Compound & Space group & Theory & Result \\
\hline
CaZn$_4$Se$_5$(11$\bar{2}$1) surface & P3m1 & DFT (r2SCAN) & surface energy σ 0.32 J m-2 \\
La$_4$ThSb$_5$(001) surface & I4/m & DFT (r2SCAN) & work function 3.45 eV \\